Crystal & Case & Functional & Result \\
\hline
gaseous PHCl2 & name: dichlorophosphine & ωB97X-D3(BJ) & P-H distance 1.415 Å; P-Cl distance (center to ligand) 2.047 Å; Cl-P-Cl angle 102 degrees; Cl-P-H angle 95 degrees \\
gaseous PH2(NCO)⁺ & doublet, cation of: (isocyanato)phosphine & ωB97X-D3(BJ) & P-H distance (center to ligand) 1.407 Å; P-N distance 1.599 Å; H-P-H angle 110 degrees; smallest H-P-N angle 108 degrees; largest H-P-N angle 112 degrees \\
gaseous PH2Ph⁺ & doublet, cation of: phenylphosphine & ωB97X-D3(BJ) & P-H distance (center to ligand) 1.405 Å; P-C distance (center to ligand) 1.734 Å; C-P-H angle 111 degrees; H-P-H angle 109 degrees \\
gaseous PHEt⁻ & singlet, anion of: ethylhydridophosphorus & ωB97X-D3(BJ) & P-H distance (center to ligand) 1.433 Å; P-C distance (center to ligand) 1.884 Å; C-P-H angle 95 degrees \\
gaseous PH2(SH) & - & PBE0-D3(BJ) & P-H distance (centre to ligand) 1.419 Å; P-S distance (centre to ligand) 2.118 Å; intrinsic atomic orbital charge on the central P 0.12 e; Bader charge on the central P 1.38 e \\